* HfPt4S4Se6 (#8), Te atom occupying a Se lattice site (site 3 of 6), on 1 of 12 sublattice sites: HSE06+D3(BJ) theoretical maximum bandgap in the neighbourhood of the Fermi energy 0.649 eV, theoretical HOMO-LUMO gap 0.649 eV
* Cd2SnSiP4 (I-4): PBEsol elastic stiffness constant C13 58.95 GPa, elastic stiffness constant C33 97.34 GPa, elastic stiffness constant C44 46.23 GPa, VRH Poisson's ratio 0.297, speed of sound (longitudinal, polycrystalline) 5.138 km/s, transverse sound velocity vt of the polycrystalline aggregate 2.763 km/s
* AlB2-type TaB2 (P6/mmm), Ag substituting for Ta, 1 in 24: vdW-DF3-opt2 electronic density of states near the Fermi level (within about 0.4 eV) 0.312 states/eV per atom
* Y4RhNi3 (#25), Pt atom occupying a Ni lattice site (site 1 of 3), on 1 of 12 sublattice sites: PBEsol substitution energy E_sub -1.6 eV
* Zr8Au (I4/mmm), (001) surface, 8.4 Å film: r²SCAN+SOC electronic density of states near the Fermi level (within about 0.2 eV) 0.928 states/eV per atom
* MgCd5Te6 (P-4m2), As substituting for Te (site 1 of 3), 1 in 12: PBEsol substitution energy E_sub 1.5 eV
* K2NaI3 (#71), neutral Na-site vacancy, 30-atom host supercell: r2SCAN (remark: doubtful: the moment doesn't fit the electron count, so bands are partly filled on this k-mesh) total magnetization of the cell 0.535 μ_B, largest single-site spin moment (m_max) 0.052 μ_B
* Cd2ZnS3 (Cm): HSE06 theoretical bandgap energy 2.2 eV